Computed values

Q: What does DFT-r2SCAN give for Hf₂TiAl [Pmma, orthorhombic]?
A: The volume is 19.4 Å³/atom.

Task: estimate the DFT-r2SCAN result for Hf₂Ag₃In₂ [C2/m, monoclinic].
Answer: field gradient Vzz (Hf) 10.6 ×10²¹ V/m², field gradient's asymmetry (Hf) 0.74, quadrupole coupling size (Hf) 865 MHz, highest NQR line (Hf) 175 MHz, field gradient Vzz (In) 5.53 ×10²¹ V/m² and field gradient's asymmetry (In) 0.43

Task: estimate the DFT-r2SCAN result for ordered PdIn₀.₅Ga₀.₅ [P4/mmm, tetragonal].
Answer: mean Bader charge (Pd) -0.58 e, mean Bader charge (In) 0.54 e and mean Bader charge (Ga) 0.61 e

Task: estimate the DFT-r2SCAN result for YMg3Pt2 [Pmc21].
Answer: reflectance (450 nm) 56 %, reflectance (550 nm) 62 %, reflectance (633 nm) 63 % and reflectance (650 nm) 64 %